Computed values

Ru(EtCp)2 adsorbed on α-cristobalite SiO2(101) with 2.4 OSiMe3 and 2.4 OH per nm², coverage 0.61 per nm², intact
functional: r2SCAN+rVV10
remark: one of several forms of this termination
shortest nonbonded distance from adsorbate H to surface O: 2.32 Å